Simulation summary

Formula	System	Method	Remark	Result
unsupported 8-cation-layer ZrO2 (-101) slab cleaved from the monoclinic P21/c phase	exchange of one O for 2 Cl on both faces, 1 per face per 35 Å² cell	one-shot HSE06 on r2SCAN+rVV10 orbitals and geometries	this method missed its lab check; the k-mesh can miss a band edge	ionisation energy (from the bulk band edge, mean of both faces) 9.73 eV
unsupported (111) nanosheet comprising 8 cationic layers of orthorhombic Pca21-Hf0.5Zr0.5O2	polar axis [001], Hf planes alternating with Zr planes, O → 2 F substitution at a coverage of 4 per 45 Å² on each surface	one-shot HSE06 on r2SCAN+rVV10 orbitals and geometries	this method missed its lab check; the k-mesh can miss a band edge	ionisation energy (from the bulk band edge, polarization's positive face) 8.54 eV; ionisation energy (from the bulk band edge, polarization's negative face) 11.36 eV
unsupported (111) nanosheet comprising 2 cationic layers of orthorhombic Pca21-HfO2	c as polar axis, positive polar surface functionalized with OH⁻ and negative one with H⁺, areal density 1 per 45 Å² each	r2SCAN+rVV10	the same calculation in HSE06 missed its lab check; sensitive to the arrangement of H; the k-mesh can miss a band edge	ionisation energy (from the bulk band edge, polarization's positive face) 7.34 eV; ionisation energy (from the bulk band edge, polarization's negative face) 6.57 eV